Formula, Symmetry, Case, Method, Result
Y2OsRh, Fm-3m, -, r²SCAN, energy of formation -0.47 eV/atom
In2Ti8N7, P-6m2, -, LDA, shear modulus 138 GPa; Young's modulus 343 GPa
(100)-oriented Ca2HfO4 surface, Pbca, -, r²SCAN, surface energy 1.09 J/m2
TiV47Ga15BC16, Pmm2, no spin, r²SCAN, volume 11.9 Å³/atom
Hf5CuGe3, P6_3/mcm, -, r²SCAN, energy of formation -0.60 eV/atom
CsTh6Al7Si11, P-6m2, -, r²SCAN, bulk modulus 81 GPa
CsPt2Ge2, Imma, -, r²SCAN, volume 26.2 Å³/atom
maslovite (BiPtTe), -, -, r2SCAN+rVV10, net moment 0.00 μB/atom
(0001)-oriented NiPt2 surface, P-3m1, slab: large, RPBE, adsorption energy of O by RPBE 2.23 eV; adsorption energy of OOH by RPBE 4.33 eV; adsorption energy of O less that of OOH by RPBE -2.10 eV
Zr3TeO8, P2_1/c, -, G0W0 from r2SCAN (with r2SCAN's spin-orbit coupling added), calculated least direct gap by G0W0 with spin-orbit coupling 4.82 eV; calculated excess of the least direct gap over the band gap by G0W0 with spin-orbit coupling 0.19 eV
ThPa2Te9, P21/c, -, optB86b-vdW, net moment 0.00 μB/atom
K3Na2In4I9, I4/mmm, -, r2SCAN+rVV10, energy of formation -1.08 eV/atom
ZnZrSe2S, P-3m1, -, HSE, calculated least direct gap 1.91 eV; calculated band gap with spin-orbit coupling 1.13 eV
ZnHfN2, Pna2_1, -, HSE, calculated least direct gap 4.30 eV
(010)-oriented LaCrSi2 surface, Cmcm, -, r²SCAN, surface energy 1.42 J/m2
Bi2SnS4, R-3m, (0001) surface, r²SCAN, surface energy 0.03 J/m2
Cu12Sb3AsS16, Amm2, -, r²SCAN, bulk modulus 78 GPa
TaCu4, I4/m, -, r²SCAN, density 11.30 g/cm³; energy above competing phases 132 meV/atom; states at Fermi level 0.55 per eV per atom
Sc2MnB6, Pbam, -, r²SCAN, volume 9.1 Å³/atom
(10-1)-oriented TaAs2 surface, C2/m, -, r²SCAN, work function 5.03 eV
KLa2Au4, I4/mmm, (001) surface, r²SCAN, surface energy 0.36 J/m2
LaY2O4, R-3m, -, r2SCAN+rVV10, bulk modulus 148 GPa
(021)-oriented Sr32PbGe7N32 surface, C2, -, r²SCAN, surface energy 0.74 J/m2
La4ZnSb2, I-42d, -, r2SCAN+rVV10, mean energy of a set of vacancies 1.72 eV